DFT results

bare monoclinic ZrO2(-111), surface Zr atom (bonded to 6 O, and to N of the adsorbate; 0.8 Å below the adsorbate-free surface's top heavy atom; one of 2 alike) beside intact adsorbed Hf(NEtMe)4, coverage 0.75 per nm² / r2SCAN ΔSCF on r2SCAN+rVV10 geometries (remark: its lab check passed, but had no case like this; less sure for a transition metal in a compound) / ΔE<sub>B</sub>(Zr 3d5/2) relative to the substrate line -0.30 eV / Zr 3d5/2 initial-state shift vs. the substrate line -0.24 eV / final-state (screening) contribution to the Zr 3d5/2 binding energy shift from the substrate line -0.06 eV
amorphous SiO<sub>2</sub> bearing 4.1 OH groups per square nanometer, Zr atom (in Cl2Zr; bonded to 2 Cl, and to 2 O of the surface) of the adsorbed product of the step O-H* + O-ZrCl3* → (O)2ZrCl2* + HCl (earlier: ZrCl4 binds at O-H and loses Cl as HCl), surface coverage 0.69 nm⁻² / PBEsol ΔSCF on r2SCAN+rVV10 geometries (remark: not checked against measurements; one small patch, and a learned potential made the glass; the surface is metastable, as it has a lower form; the product may have lower forms; less sure for a transition metal in a compound) / Zr 3d5/2 chemical shift referenced to the zirconium atom bonded to 4 Cl in the free ZrCl<sub>4</sub> molecule -0.79 eV